ordered W0.5Mo0.5Al5 (P312, no. 149), neutral aluminum vacancy (site 2 of 5), 36-atom cell by PBE (remark: doubtful: the average over energy may be far from the value at the Fermi level itself, and can even change the other way) => density of states within about 0.4 eV of the Fermi level 0.271 states/eV per atom
C2 Ge1 Si2 Sn1 (P3m1, no. 156) by r²SCAN => density of states within about 0.4 eV of the Fermi level 0.086 states/eV per atom